With TASK, we obtain for AgTlMnTe2 (F222) (pressurized to 2 GPa) a net spin moment of 0.00 μB/atom.

Calculations on Nb3Ga4 (Immm) with DFT-PBEsol yield a DOS near EF (about ±0.2 eV) of 0.445 states/eV per atom.